formula  space group  method  result
Hf6PbSn  Pm-3  r²SCAN  size of the spin polarisation at Fermi level 5 %
LaPbO$_{2}$Cl  C2/m, #12  r²SCAN  density 6.77 g/cm³; cohesive energy 5.31 eV/atom
Al$_{2}$SrTe$_{4}$  I422, #97  r2SCAN+rVV10  density 4.68 g/cm³; energy above competing phases 14 meV/atom; cohesive energy 3.76 eV/atom
ReSr$_{3}$N$_{4}$  Fmm2, #42  isotropic Eliashberg theory in PBEsol  superconducting temperature by isotropic Eliashberg theory 3.4 K
OsCePN  P4/nmm, #129  r²SCAN  formation energy -1.17 eV/atom
AlCs$_{2}$BS$_{4}$  P$\bar{1}$, #2  r2SCAN+rVV10  magnetic moment 0.00 μB/atom
CsI$_{2}$F$_{3}$  Cmcm, #63  r2SCAN+rVV10  volume 29.3 Å³/atom
AlYGe  P6$_{3}$/mmc, #194  r2SCAN with the coupling to phonons  Sommerfeld coefficient γ in r2SCAN 2.08 mJ/(mol K²)
Sn2TaS2  R-3m  vdW-DF-cx  formation energy -0.69 eV/atom
Cd3ZnTe4  C2  r2SCAN+rVV10  formation energy -0.52 eV/atom
YZn2Al6P8  R-3m  r²SCAN  volume 20.5 Å³/atom
AuRbCs  C2/m, #12  r2SCAN, from the optical spectrum  plasma energy of the free electrons 2.00 eV
Os$_{2}$LaSi$_{2}$  I4/mmm, #139  phonons alone in PBEsol, at 300 K  mean free path of electrons at 300 K 8.6 nm
hexagonal barium bromide  -  r2SCAN+rVV10, for one domain at 0 K  size of the longitudinal piezoelectric coefficient d along c 0.0 pC/N
AgLiO$_{2}$  Pnma, #62  r2SCAN+rVV10  formation energy -0.81 eV/atom
K$_{2}$W$_{4}$O$_{13}$ (potassium tetratungstate)  P6, #168  r2SCAN, of the electrons alone, at long wavelengths  refractive index 2.099; birefringence 0.007